Simulation summary

- gaseous AsMe2(OtBu), name: (tert-butoxy)dimethylarsine: PBE0-D3(BJ)//ωB97X-D3(BJ) (remark: not checked against measurements) ionization energy without geometry relaxation 8.33 eV, adiabatic ionization energy 7.81 eV
- bare Rh(111) slab, Cl atom (in Cl4W; bonded to W) of the adsorbed product of the step WCl5 → WCl4* + Cl*, surface coverage 1.01 nm⁻²: RPBE ΔSCF on r2SCAN+rVV10 geometries (remark: not checked against measurements; the product may have lower forms) Cl 2p3/2 binding energy shift relative to Cl bonded to H in gas-phase HCl (work function of the adsorbate-free surface added) -4.14 eV